Relaxed structures from a DFT study of an O vacancy near the interface of HfO2 on GaAs(110)

They can include metastable forms and reference structures, such as a clean host or a free molecule. Learned potentials proposed many of the starting structures, and made any amorphous part.

A periodic cell (As96Ga96H8Hf78O155, charge +1, net moment 1 μB), relaxed in HSE06:
433
Lattice="11.3358 12.0234 0 -11.3358 12.0234 0 -0.0142 0.5917 27.5038" pbc="T T T"
As -4.278 12.154 0
Ga -3.104 14.306 0.128
Ga 8.218 14.304 0.107
As -10.09 12.138 0.288
As 1.244 12.138 0.309
As -4.42 16.405 0.3
As 6.902 16.402 0.278
Ga -8.502 14.073 0.435
Ga 2.824 14.081 0.433
As 1.313 16.073 0.426
As 1.328 4.046 0.452
Ga -2.645 10.38 0.478
Ga 8.698 10.385 0.464
Ga -2.831 6.168 0.628
As -4.004 8.321 0.648
Ga -8.686 10.157 0.565
Ga 2.653 10.164 0.583
Ga -2.823 18.204 0.631
As 1.283 8.087 0.726
As 7.338 8.33 0.656
As 1.271 20.115 0.7
Ga 2.627 6.038 0.808
Ga 2.613 18.065 0.787
As -1.521 2.182 2.191
Ga -5.488 12.218 2.197
Ga 5.846 12.221 2.193
As -1.516 14.208 2.207
Ga 0.021 0.234 2.392
As -7.028 10.25 2.363
As 4.311 10.252 2.374
Ga 0.016 12.256 2.409
As -7.035 14.15 2.416
As 4.294 14.151 2.413
Ga -5.674 16.205 2.417
Ga 5.654 16.205 2.405
Ga -0.031 4.09 2.473
As 4.324 6.218 2.506
Ga -5.639 8.245 2.502
Ga 5.703 8.251 2.51
Ga -0.024 16.119 2.463
As 4.312 18.24 2.494
As -1.375 22.281 2.546
As -1.386 6.143 2.564
As -1.382 10.256 2.556
As -1.379 18.171 2.567
Ga -0.09 8.207 2.708
Ga -0.08 20.232 2.699
As 7.079 12.201 4.347
Ga -2.82 14.188 4.312
Ga 8.512 14.188 4.296
As 1.466 4.161 4.42
Ga -8.461 10.247 4.398
Ga 2.87 10.249 4.401
As -9.901 12.242 4.418
As -4.258 12.202 4.352
As 1.432 12.244 4.431
Ga -8.416 14.19 4.443
Ga 2.92 14.191 4.446
As -4.257 16.18 4.427
As 1.468 16.185 4.414
As 7.073 16.178 4.418
Ga -2.867 6.158 4.505
Ga 2.858 6.193 4.485
As -4.232 8.202 4.499
As 7.108 8.205 4.505
Ga -2.842 10.228 4.508
Ga 8.5 10.229 4.501
Ga -2.861 18.185 4.509
Ga 2.861 18.217 4.489
As 1.471 8.217 4.554
As 1.475 20.241 4.553
As -1.405 2.184 6.329
As -1.405 14.214 6.345
Ga 0.024 0.189 6.44
Ga 0.029 4.177 6.41
As -7.076 10.212 6.43
As 4.254 10.215 6.428
Ga -5.645 12.202 6.375
Ga 5.691 12.201 6.371
Ga 0.034 16.205 6.405
As -1.398 6.182 6.466
As 4.281 6.188 6.482
Ga -5.659 8.207 6.484
Ga 0.014 8.198 6.524
Ga 5.673 8.211 6.484
As -1.389 10.208 6.489
Ga 0.022 12.22 6.456
As -7.061 14.197 6.476
As 4.275 14.195 6.479
Ga -5.651 16.197 6.451
Ga 5.683 16.196 6.45
As -1.394 18.21 6.47
As 4.281 18.211 6.495
Ga 0.025 20.22 6.53
As -1.386 22.227 6.487
Ga 8.515 14.206 8.337
As 1.459 4.187 8.407
Ga -8.487 10.206 8.448
Ga 2.83 10.22 8.437
As -4.215 12.194 8.368
As 7.119 12.185 8.367
Ga -2.813 14.214 8.361
As 1.461 16.219 8.398
Ga -2.826 6.185 8.458
Ga 2.864 6.195 8.484
As -4.231 8.206 8.482
As 1.446 8.188 8.505
As 7.098 8.207 8.482
Ga -2.789 10.196 8.502
Ga 8.55 10.187 8.503
As -9.919 12.197 8.476
As 1.407 12.215 8.498
Ga -8.489 14.186 8.472
Ga 2.848 14.196 8.478
As -4.238 16.211 8.456
As 7.092 16.203 8.461
Ga -2.818 18.217 8.467
Ga 2.876 18.216 8.515
As 1.452 20.208 8.522
As -1.351 2.192 10.313
Ga -5.645 12.187 10.349
Ga 5.67 12.188 10.336
Ga 0.056 4.197 10.391
As -1.368 14.248 10.355
Ga -5.692 16.202 10.444
Ga 0.067 16.235 10.387
As -1.402 6.175 10.454
As 4.275 6.21 10.496
Ga -5.662 8.228 10.475
Ga 0.044 8.152 10.513
Ga 5.657 8.247 10.469
As -7.112 10.212 10.472
As -1.333 10.175 10.51
As 4.196 10.221 10.457
As -7.081 14.183 10.478
As 4.247 14.184 10.491
Ga 5.636 16.205 10.459
As -1.409 18.203 10.47
As 4.274 18.236 10.55
Ga 0.069 20.158 10.549
As -1.344 22.17 10.526
Ga 0.022 24.212 10.514
Ga 0.02 12.231 10.552
As -4.038 12.187 12.215
As 7.256 12.164 12.215
Ga 8.452 14.28 12.174
Ga -2.853 14.323 12.276
As 1.536 4.164 12.372
Ga -2.925 6.209 12.369
As 1.537 16.204 12.352
Ga -2.958 18.24 12.377
As 1.455 8.12 12.539
As -4.287 8.226 12.491
As 6.999 8.224 12.5
Ga -2.745 10.118 12.502
Ga 8.566 10.116 12.521
Ga -8.563 10.185 12.496
Ga 2.725 10.223 12.463
As -4.337 16.234 12.473
As 7.047 16.215 12.465
Ga 2.967 6.164 12.582
As -9.928 12.221 12.576
As 1.369 12.251 12.646
Ga -8.396 14.14 12.573
Ga 2.922 14.169 12.59
As 1.485 20.12 12.588
Ga 3.015 18.15 12.703
Ga -5.639 12.079 13.939
Ga 5.649 12.097 13.946
Ga -0.077 4.438 14.116
As -1.379 2.268 14.151
As -1.317 14.381 14.212
Ga 0.009 16.541 14.176
As -1.624 6.244 14.432
Ga -0.094 8.19 14.431
As -7.164 10.22 14.428
As 4.109 10.233 14.392
As -1.659 18.276 14.416
Ga -0.133 20.223 14.428
Ga 5.549 8.239 14.525
Ga -0.102 24.253 14.547
Ga -5.654 8.245 14.555
Ga -0.194 12.261 14.641
As -6.991 14.061 14.564
As 4.346 14.082 14.581
Ga 5.779 16.118 14.599
Ga -5.687 16.18 14.566
As 4.152 6.162 14.744
As -1.48 10.187 14.679
As -1.483 22.25 14.672
As 4.391 18.165 14.803
H 8.941 14.329 15.272
H -2.345 14.42 15.324
O 1.156 17.119 15.463
O -4.835 11.701 15.605
O 6.395 11.689 15.628
H 6.494 8.4 15.761
H -4.716 8.496 15.785
O 0.789 4.428 15.86
O -4.337 16.168 15.969
O 7.152 15.993 16.071
O 0.386 0.928 16.327
O 0.422 7.908 16.332
O 0.392 20.066 16.322
O 0.053 12.791 16.525
Hf 4.292 11.904 16.626
Hf -6.98 11.972 16.615
Hf -3.028 17.661 16.734
Hf -0.158 2.952 16.841
Hf -2.928 5.508 16.776
Hf 1.595 6.191 16.88
Hf 1.55 18.314 16.871
O -2.645 7.902 17.212
O -2.706 19.919 17.191
O -1.834 3.883 17.257
Hf -1.115 9.107 17.298
O -2.31 15.857 17.324
Hf -1.153 21.107 17.3
O -4.756 6.218 17.441
Hf -4.134 11.615 17.403
Hf 7.153 11.56 17.415
O 3.009 13.235 17.427
O -4.837 18.332 17.434
O -8.618 10.819 17.48
O 2.684 10.753 17.508
O -8.217 13.273 17.511
O -5.465 13.25 17.467
O 5.676 13.127 17.571
O 3.233 19.541 17.619
O 2.937 4.867 17.659
O 3.131 7.426 17.684
O 8.291 13.248 17.695
Hf -0.943 14.4 17.669
Hf 6.842 14.716 17.683
Hf -4.37 14.907 17.653
O 2.87 16.973 17.742
O 5.289 10.442 17.763
O -5.986 10.547 17.755
O 8.931 10.638 17.792
O -2.376 10.667 17.806
O -2.79 13.341 17.763
O 5.044 15.79 17.83
O -6.182 15.846 17.904
Hf 4.646 17.957 17.975
Hf 4.639 5.936 18.07
Hf 1.272 12.234 18.069
Hf -10.061 12.29 18.054
O 0.214 17.625 18.098
O 1.218 2.674 18.215
O 1.063 14.545 18.209
O 0.397 5.625 18.282
Hf -7.661 9.337 18.45
Hf 3.191 15.057 18.379
Hf 3.672 9.295 18.503
Hf -7.998 15.038 18.475
O 0.017 22.63 18.625
O -2.545 5.949 18.734
O 0.042 10.504 18.679
O -2.62 18.014 18.733
Hf -3.913 7.545 18.888
Hf -3.955 19.584 18.934
O -0.683 20.075 19.044
O -0.431 1.178 19.05
O -0.694 8.074 19.061
O -6.048 7.728 19.189
O 5.221 7.725 19.233
O -0.511 13.015 19.151
Hf 9.405 11.934 19.389
O -4.091 11.795 19.506
O 7.271 11.762 19.521
Hf -2.019 11.767 19.576
Hf -0.766 6.175 19.749
O -4.165 15.28 19.696
O 7.157 15.251 19.65
O -0.919 15.516 19.688
Hf -0.804 18.073 19.674
O -3.699 9.257 19.842
O 2.114 21.194 19.832
O 2.131 9.127 19.896
O 7.604 9.223 19.906
O 1.94 12.744 19.984
O -9.344 12.785 19.961
O 4.927 17.249 19.974
O -6.475 17.251 20.029
O 2.31 3.751 20.11
O -6.913 14.17 20.102
O 4.344 14.182 20.051
O 2.264 15.786 20.064
O -7.11 10.342 20.201
O 4.214 10.349 20.226
Hf 0.743 2.426 20.435
Hf 0.163 9.286 20.395
Hf 0.722 14.473 20.443
Hf 0.123 21.343 20.356
Hf -5.053 10.47 20.663
Hf 6.295 10.506 20.674
O -4.067 6.801 20.797
O -4.126 18.802 20.822
Hf -2.558 3.421 20.923
O 8.988 13.372 20.893
Hf -2.537 15.449 20.947
O -2.404 13.304 20.98
Hf -5.768 15.503 21.047
Hf 5.522 15.489 20.974
O -1.282 22.767 20.997
O 0.708 6.405 21.131
O -1.244 10.669 21.096
O 0.667 18.396 21.073
O -1.876 5.282 21.185
O -1.948 17.358 21.229
Hf 5.268 18.838 21.217
Hf 5.237 6.818 21.291
Hf -7.827 12.643 21.277
Hf 3.487 12.639 21.257
O 3.292 19.112 21.403
O 3.272 7.089 21.478
Hf 2.293 5.159 21.608
O -1.268 8.055 21.638
O -5.915 12.09 21.645
O 5.406 12.122 21.643
Hf 2.274 17.198 21.567
O -1.253 20.149 21.612
Hf -8.224 9.177 21.711
Hf 3.12 9.187 21.77
O -6.048 8.827 21.868
O 5.273 8.826 21.906
O 0.207 1.288 22.059
O 0.891 3.708 22.122
O 0.175 13.326 22.087
O 0.909 15.735 22.128
O 7.258 16.356 22.093
O -4.103 16.351 22.161
O 1.125 20.992 22.188
O 1.121 8.97 22.252
O -7.201 16.314 22.312
O 4.116 16.309 22.254
O -3.813 10.829 22.363
O 7.513 10.868 22.371
O -8.287 11.071 22.549
Hf -3.158 6.27 22.57
O 3.049 11.083 22.574
O -8.424 13.911 22.619
O 2.9 13.908 22.607
Hf -3.188 18.291 22.6
Hf -2.136 9.583 22.74
O 5.939 14.357 22.721
Hf -2.15 21.64 22.684
O -2.012 2.993 22.82
Hf 9.691 12.92 22.79
O -5.401 14.332 22.753
Hf -1.652 12.924 22.86
O -2.001 15.022 22.867
Hf 0.201 19.305 23.03
O -5.445 6.502 23.146
Hf 0.228 7.266 23.08
O -5.456 18.535 23.2
O -3.586 8.256 23.312
O -3.59 20.307 23.299
O 1.805 5.905 23.424
Hf -5.07 12.265 23.43
Hf 6.258 12.286 23.424
O 1.801 17.963 23.379
O -1.339 6.071 23.592
O -1.353 18.124 23.605
Hf 0.958 2.427 23.744
O -1.287 23.181 23.742
O -1.305 11.147 23.799
Hf 0.956 14.448 23.751
Hf -5.535 8.649 23.894
Hf 5.815 8.665 23.926
O -7.814 8.847 23.928
O 3.529 8.861 23.965
O -3.406 13.154 24.049
O 7.941 13.162 24.004
Hf -7.097 15.057 24.024
Hf 4.232 15.071 23.977
Hf -3.707 15.196 24.048
Hf 7.622 15.198 24.008
O -1.094 20.656 24.135
O -1.088 8.602 24.176
O -5.803 10.594 24.31
O 5.538 10.615 24.322
O -3.51 5.326 24.457
O -6.741 12.964 24.51
O 4.594 12.99 24.504
O -3.511 17.355 24.497
O -0.626 1.451 24.558
Hf -7.928 11.374 24.55
Hf 3.419 11.389 24.569
O -0.614 13.474 24.61
O -9.617 12.447 24.661
O 1.721 12.444 24.683
O 2.427 15.26 24.84
O 4.019 17.07 24.796
O 2.418 3.226 24.852
O 0.184 4.243 24.903
O 4.021 5.027 24.858
O 0.189 16.278 24.878
O -5.387 15.562 25.041
O 5.943 15.567 25.007
O 0.862 19.328 25.145
O 0.876 7.293 25.182
Hf -5.504 17.708 25.226
Hf 5.832 17.705 25.179
Hf 2.037 5.254 25.32
O 0.946 9.88 25.343
Hf 2.034 17.29 25.275
O 0.948 21.915 25.311
Hf -1.517 5.11 25.364
Hf -0.033 11.681 25.406
Hf -1.508 17.145 25.369
Hf -0.042 23.709 25.367
O -5.638 7.619 25.537
O 5.713 7.629 25.568
Hf 2.54 8.555 25.688
Hf 2.532 20.571 25.654
O -2.511 3.389 25.777
O -2.494 15.421 25.803
Hf -0.621 20.621 26.042
Hf -0.611 8.587 26.086
O -7.933 10.316 26.303
O 3.406 10.329 26.324
O 3.107 6.79 26.434
O 3.092 18.809 26.408
O -1.604 6.794 26.562
O -1.334 10.441 26.6
O -1.605 18.836 26.556
O -1.342 22.478 26.565
H -7.445 14.648 26.788
H 3.88 14.647 26.789
H -4.918 8.857 26.956
H 6.419 8.862 26.97
As 7.038 12.742 27.496

A periodic cell (As96Ga96H8Hf78O155), relaxed in HSE06:
433
Lattice="11.3358 12.0234 0 -11.3358 12.0234 0 -0.0142 0.5917 27.5038" pbc="T T T"
As -4.272 12.153 -0.003
Ga -3.101 14.308 0.122
Ga 8.223 14.299 0.083
As -10.093 12.138 0.291
As 1.247 12.136 0.307
As -4.419 16.405 0.299
As 6.912 16.397 0.283
As 1.325 4.044 0.445
Ga -8.505 14.071 0.436
Ga 2.825 14.08 0.432
As 1.313 16.072 0.426
Ga -2.636 10.378 0.469
Ga 8.698 10.383 0.461
Ga -2.823 6.17 0.623
As -3.997 8.322 0.649
Ga -8.688 10.159 0.572
Ga 2.656 10.161 0.577
Ga -2.82 18.202 0.631
As 1.282 8.087 0.718
As 7.338 8.327 0.656
As 1.272 20.113 0.707
Ga 2.623 6.037 0.802
Ga 2.614 18.064 0.788
As -1.526 2.176 2.188
Ga -5.486 12.213 2.193
Ga 5.846 12.217 2.189
As -1.517 14.203 2.204
Ga 0.016 0.232 2.391
As -7.026 10.246 2.364
As 4.311 10.248 2.371
Ga 0.016 12.253 2.405
As -7.036 14.145 2.415
As 4.294 14.147 2.411
Ga -5.676 16.2 2.413
Ga 5.658 16.199 2.404
Ga -0.03 4.082 2.469
As 4.319 6.212 2.502
Ga -5.638 8.241 2.497
Ga 5.699 8.244 2.506
Ga -0.025 16.114 2.462
As 4.315 18.234 2.491
As -1.38 22.277 2.544
As -1.383 6.137 2.562
As -1.379 10.251 2.551
As -1.381 18.166 2.568
Ga -0.088 8.201 2.701
Ga -0.085 20.228 2.7
As -4.26 12.194 4.348
As 7.074 12.194 4.344
Ga -2.824 14.181 4.308
Ga 8.512 14.179 4.299
As 1.461 4.149 4.421
Ga -8.463 10.239 4.395
Ga 2.867 10.242 4.398
As -9.904 12.233 4.411
As 1.43 12.238 4.428
Ga -8.419 14.181 4.442
Ga 2.918 14.184 4.443
As -4.262 16.172 4.425
As 1.465 16.178 4.411
As 7.072 16.169 4.418
Ga -2.866 6.148 4.501
Ga 2.852 6.182 4.48
As -4.232 8.192 4.492
As 1.469 8.209 4.548
As 7.099 8.195 4.502
Ga -2.844 10.22 4.501
Ga 8.493 10.219 4.496
Ga -2.866 18.177 4.508
Ga 2.86 18.209 4.483
As 1.472 20.233 4.55
As -1.414 2.169 6.338
As -1.411 14.204 6.341
Ga 0.017 0.176 6.428
Ga 0.024 4.158 6.414
As -7.08 10.198 6.424
As 4.247 10.206 6.426
Ga -5.65 12.19 6.371
Ga 5.687 12.192 6.37
Ga -5.659 16.184 6.449
Ga 0.028 16.196 6.401
Ga 5.681 16.184 6.449
As -1.398 6.168 6.46
As 4.269 6.173 6.479
Ga -5.661 8.193 6.473
Ga 0.009 8.186 6.516
Ga 5.661 8.197 6.48
As -1.393 10.197 6.482
Ga 0.017 12.211 6.452
As -7.068 14.183 6.475
As 4.269 14.186 6.475
As -1.402 18.199 6.468
As 4.277 18.199 6.487
Ga 0.019 20.209 6.527
As -1.396 22.213 6.479
As 1.442 4.164 8.418
Ga -8.497 10.19 8.44
Ga 2.821 10.209 8.436
As -4.223 12.18 8.363
As 7.111 12.173 8.363
Ga -2.824 14.201 8.356
Ga 8.514 14.191 8.361
As 1.45 16.206 8.394
Ga -2.823 6.165 8.455
Ga 2.844 6.171 8.476
As -4.227 8.187 8.463
As 1.438 8.175 8.496
As 7.081 8.191 8.476
Ga -2.796 10.182 8.494
Ga 8.536 10.171 8.493
As -9.931 12.179 8.456
As 1.397 12.205 8.494
Ga -8.499 14.167 8.471
Ga 2.842 14.185 8.475
As -4.249 16.196 8.454
As 7.09 16.187 8.456
Ga -2.832 18.203 8.464
Ga 2.872 18.2 8.506
As 1.443 20.19 8.516
Ga -5.656 12.169 10.345
Ga 5.67 12.178 10.339
As -1.376 2.171 10.352
Ga 0.044 4.164 10.415
Ga -5.662 8.205 10.448
As -1.386 14.234 10.35
Ga -5.71 16.179 10.443
Ga 0.05 16.221 10.381
As -1.406 6.152 10.453
As 4.25 6.183 10.486
Ga 0.03 8.134 10.499
Ga 5.628 8.219 10.457
As -7.109 10.184 10.451
As -1.345 10.16 10.503
As 4.189 10.21 10.453
Ga 0.005 12.217 10.547
As -7.095 14.161 10.478
As 4.241 14.169 10.483
Ga 5.649 16.179 10.464
As -1.427 18.189 10.466
As 4.278 18.21 10.53
Ga 0.046 20.15 10.536
As -1.371 22.152 10.509
Ga 0.006 24.193 10.486
As 7.257 12.149 12.209
As -4.05 12.169 12.211
Ga 8.515 14.242 12.308
Ga -2.872 14.307 12.274
As 1.522 16.188 12.339
As 1.499 4.133 12.411
Ga -2.937 6.185 12.366
Ga -2.98 18.221 12.375
As 1.443 8.113 12.521
As -4.297 8.204 12.463
As 6.958 8.19 12.487
Ga -2.76 10.101 12.496
Ga 8.527 10.074 12.504
Ga -8.563 10.162 12.466
Ga 2.72 10.214 12.461
As -9.932 12.178 12.51
As -4.363 16.219 12.479
As 7.055 16.179 12.467
Ga 2.919 6.131 12.557
As 1.356 12.237 12.635
Ga -8.42 14.115 12.574
Ga 2.91 14.155 12.579
As 1.463 20.109 12.566
Ga 2.987 18.149 12.657
Ga -5.645 12.063 13.942
Ga 5.65 12.091 13.935
Ga -0.102 4.333 14.203
As -1.331 14.356 14.204
Ga -0.003 16.51 14.168
As -1.315 2.171 14.254
As -1.626 6.211 14.414
Ga -0.128 8.171 14.393
As -7.176 10.209 14.411
As 4.092 10.24 14.4
As -1.668 18.244 14.404
Ga -0.159 20.195 14.409
Ga -5.686 8.23 14.511
Ga 5.516 8.24 14.521
Ga -0.051 24.104 14.496
Ga -0.197 12.243 14.638
As -7.007 14.034 14.567
As 4.337 14.084 14.558
Ga -5.711 16.151 14.583
Ga 5.721 16.162 14.563
As -1.534 22.185 14.612
As 4.103 6.159 14.724
As -1.494 10.174 14.677
As 4.31 18.187 14.764
H -2.36 14.406 15.315
H 9.057 14.216 15.407
O 1.129 17.079 15.47
O -4.839 11.666 15.607
O 6.391 11.694 15.623
H -4.705 8.44 15.713
H 6.466 8.367 15.756
O 0.808 4.646 15.879
O 7.052 16.129 16.016
O -4.34 16.171 15.969
O -10.697 12.297 16.184
O 0.471 7.944 16.299
O 0.393 20.051 16.303
O 0.073 12.789 16.517
Hf -6.96 11.923 16.63
Hf 4.334 11.948 16.618
Hf -3.046 5.668 16.737
Hf 1.74 6.33 16.746
Hf -3.016 17.66 16.733
Hf 1.563 18.302 16.845
O -2.665 7.939 17.212
O -2.684 19.932 17.201
O -2.091 3.974 17.256
Hf -1.088 9.101 17.308
O -2.293 15.854 17.309
Hf -1.12 21.131 17.293
Hf -4.107 11.616 17.399
Hf 7.193 11.643 17.407
O 3.034 13.252 17.433
O -4.818 18.334 17.443
Hf -0.149 3.817 17.5
O -4.819 6.342 17.462
O -8.531 10.79 17.527
O 2.718 10.776 17.504
O -5.427 13.249 17.454
O 5.72 13.218 17.519
O -8.138 13.25 17.527
O 3.228 7.489 17.627
Hf 6.924 14.809 17.639
O 2.921 4.928 17.702
O 8.311 13.305 17.684
Hf -0.926 14.396 17.671
Hf -4.355 14.906 17.652
O 2.882 16.958 17.716
O 3.235 19.529 17.664
O -5.92 10.524 17.791
O 5.324 10.504 17.783
O -2.35 10.663 17.818
O 8.95 10.671 17.753
O -2.767 13.345 17.759
O 5.08 15.833 17.88
O -6.183 15.855 17.891
Hf -10.045 12.298 17.96
Hf 4.628 17.97 18.033
O 1.257 2.565 18.113
O 0.352 5.652 18.144
Hf 4.669 5.937 18.097
Hf 1.294 12.238 18.064
O 0.245 17.62 18.099
O 1.081 14.533 18.216
Hf 3.229 15.059 18.383
Hf -7.626 9.326 18.504
Hf 3.725 9.345 18.497
Hf -7.984 15.023 18.462
O -2.577 6.026 18.745
O 0.077 10.476 18.653
O -2.601 18.007 18.73
O 0 22.571 18.658
Hf -3.915 7.607 18.944
Hf -3.917 19.598 18.932
O -0.629 8.018 19.022
O -0.678 20.057 19.041
O -0.364 1.103 19.073
O -0.493 12.995 19.147
O 5.256 7.737 19.245
O -6.047 7.786 19.259
Hf 9.469 11.898 19.386
O -4.074 11.804 19.505
O 7.31 11.779 19.516
Hf -2.006 11.756 19.588
O 7.181 15.285 19.644
O -4.15 15.285 19.693
O -0.905 15.5 19.68
Hf -0.781 18.071 19.665
Hf -0.792 6.092 19.792
O 2.172 9.122 19.88
O 7.641 9.233 19.917
O -3.629 9.291 19.921
O 2.137 21.183 19.868
O 1.961 12.739 19.984
O -9.287 12.814 19.982
O -6.444 17.255 20.04
O 4.91 17.284 20.006
O 2.296 3.746 20.07
O -6.89 14.188 20.104
O 4.366 14.187 20.062
O 2.282 15.792 20.059
O -7.103 10.38 20.243
O 4.24 10.373 20.232
Hf 0.756 2.391 20.423
Hf 0.193 9.243 20.362
Hf 0.743 14.468 20.437
Hf 0.138 21.321 20.355
Hf -5.04 10.499 20.679
Hf 6.33 10.53 20.662
O -4.079 6.83 20.83
O -4.096 18.809 20.822
Hf -2.508 3.444 20.864
O 9.056 13.398 20.861
Hf -2.518 15.45 20.944
O -2.387 13.303 20.983
Hf 5.553 15.507 20.969
O -1.263 22.756 21.018
O 0.727 6.391 21.098
O -1.198 10.649 21.076
Hf -5.748 15.508 21.055
O 0.686 18.405 21.071
O -1.911 5.331 21.241
O -1.921 17.353 21.227
Hf 5.264 6.836 21.29
Hf -7.805 12.646 21.28
Hf 3.51 12.643 21.256
Hf 5.266 18.862 21.261
O 3.294 19.128 21.446
O 3.296 7.084 21.474
Hf 2.306 5.138 21.594
O -1.246 8.046 21.624
O 5.429 12.129 21.646
Hf 2.29 17.201 21.568
O -1.249 20.136 21.625
Hf -8.217 9.196 21.746
O -5.876 12.111 21.661
Hf 3.139 9.186 21.761
O -6.037 8.85 21.902
O 5.291 8.838 21.906
O 0.229 1.282 22.076
O 0.931 3.691 22.126
O 0.185 13.331 22.086
O 0.924 15.737 22.122
O 7.259 16.371 22.089
O 1.146 8.95 22.233
O -4.081 16.362 22.16
O 1.133 21.001 22.217
O -7.196 16.304 22.307
O 4.131 16.314 22.259
O -3.776 10.862 22.372
O 7.534 10.881 22.369
Hf -3.168 6.284 22.601
O -8.262 11.085 22.583
O 3.066 11.082 22.573
O -8.391 13.905 22.649
O 2.909 13.908 22.606
Hf -3.16 18.3 22.595
Hf -2.115 9.588 22.715
O 5.951 14.364 22.714
Hf -2.133 21.647 22.686
O -1.996 3.007 22.789
Hf 9.706 12.937 22.777
O -5.373 14.344 22.768
Hf -1.643 12.931 22.865
O -1.987 15.027 22.867
Hf 0.216 19.308 23.033
Hf 0.239 7.261 23.065
O -5.437 6.518 23.18
O -5.437 18.541 23.198
O -3.573 8.282 23.326
O -3.577 20.315 23.302
O 1.813 5.904 23.407
Hf 6.276 12.293 23.426
O 1.808 17.956 23.384
Hf -5.044 12.276 23.451
O -1.333 6.084 23.613
O -1.335 18.123 23.61
Hf 0.985 2.419 23.747
Hf 0.972 14.45 23.746
O -1.283 23.193 23.746
O -1.282 11.149 23.786
Hf -5.519 8.66 23.925
Hf 5.831 8.673 23.924
O -7.796 8.854 23.954
O 3.544 8.866 23.964
O 7.956 13.181 23.991
Hf -7.085 15.06 24.029
Hf 4.246 15.076 23.972
Hf -3.696 15.21 24.044
Hf 7.63 15.215 23.967
O -3.384 13.168 24.069
O -1.085 20.66 24.141
O -1.064 8.612 24.155
O -5.777 10.607 24.334
O 5.557 10.621 24.327
O -3.504 5.33 24.472
O -6.711 12.978 24.539
O 4.607 12.993 24.499
O -3.495 17.363 24.497
O -0.613 1.46 24.558
Hf -7.905 11.395 24.573
Hf 3.436 11.39 24.564
O -0.597 13.477 24.611
O 1.736 12.442 24.682
O -9.605 12.45 24.681
O 4.033 5.04 24.845
O 2.44 15.261 24.838
O 4.029 17.07 24.809
O 2.436 3.232 24.866
O 0.199 4.247 24.899
O 0.201 16.276 24.88
O -5.373 15.575 25.047
O 5.959 15.569 24.998
O 0.89 7.295 25.17
Hf -5.491 17.717 25.217
Hf 5.841 17.704 25.2
O 0.871 19.33 25.151
Hf 2.047 5.261 25.307
O 0.96 9.88 25.339
Hf 2.044 17.291 25.277
O 0.951 21.918 25.324
Hf -1.502 5.105 25.37
Hf -0.019 11.681 25.397
Hf -1.493 17.147 25.372
Hf -0.041 23.715 25.364
O -5.621 7.62 25.564
O 5.72 7.636 25.567
Hf 2.553 8.556 25.681
Hf 2.535 20.579 25.664
O -2.5 3.387 25.769
O -2.482 15.427 25.809
Hf -0.616 20.625 26.044
Hf -0.602 8.587 26.068
O -7.927 10.322 26.318
O 3.416 10.331 26.323
O 3.113 6.791 26.433
O 3.098 18.813 26.414
O -1.595 6.8 26.561
O -1.328 10.439 26.588
O -1.598 18.837 26.562
O -1.342 22.481 26.565
H -7.441 14.64 26.797
H 3.884 14.645 26.791
H -4.91 8.858 26.958
H 6.422 8.856 26.967
As 7.038 12.738 27.49
